crystal; space group; case; theory; remark; energy of defect formation with the Fermi level at the gap centre [eV]
Ba2LaNbO6; C2/m, monoclinic; Tb-on-La substitution, in the growth that favours it most; r2SCAN with HSE06 band edges; further charges may be stable; 0.13
BaSi2O2N2; Pbcn, orthorhombic; interstitial H, in the growth that favours it most; r2SCAN with HSE06 band edges; -; 1.06